Simulation summary

HSE06 gives NpBe₂RbCl₈ (R-3, #148) a calculated energy band gap of 3.9 eV.

r2SCAN+rVV10 gives PdCoLa₄I₂ (P2/m, #10) a density of states at the Fermi level of 0.61 per eV per atom.

r2SCAN+rVV10 gives C₁₁H₁₆O₆ (P2₁, #4) an electron effective mass of 3.10 mₑ.

r2SCAN shifted to the HSE06 gap predicts that Hf₁₅BaO₃₁ (P1, #1) has a direct absorption edge (α = 1 μm⁻¹) of 5.71 eV, a calculated offset of the absorption onset above the band gap of 0.10 eV, a direct absorption edge (α = 10 μm⁻¹) of 6.35 eV, a 589 nm absorption coefficient due to k-conserving transitions of 0.00 per μm and an ideal solar conversion efficiency of a 0.5 micron thick PV cell without phonon-assisted absorption of 0.0 %.

r²SCAN predicts that La2Pt3Ge (Pmm2) has a 400–700 nm absorption cross section per volume of a sphere in water in the small-particle limit of 17 μm²/μm³ and a 700–1350 nm absorption cross section per volume of a sphere in water in the small-particle limit of 6.2 μm²/μm³.

r²SCAN gives AgBa₂Tl₂O₆ (C2/m, #12) a nearest-neighbour bond length d(Tl–O) of 1.99 Å, a nearest-neighbour bond length d(Ag–O) of 2.04 Å and a nearest-neighbour bond length d(Ba–O) of 2.78 Å.

r²SCAN gives TiCoS₂ (Pnma, #62) a density of states at the Fermi level of 0.22 per eV per atom.

r²SCAN gives Ag₂O₅S (C2/m, #12) a pressure coefficient of the band gap dE_g/dP of 10.1 meV/GPa, a calculated change in band gap per unit volumetric strain of -0.37 eV, a calculated slope of the minimum direct gap vs. ln(V/V_0) of -0.43 eV and a bulk modulus under hydrostatic loading of 36.4 GPa.